DFT results

crystal  symmetry  functional  computed band-gap energy [eV]
monoclinic Pt3TeSSe4  Cm, No. 8  HSE06+D3(BJ)  0.0
LaCoSi3  I4mm  WC  0.0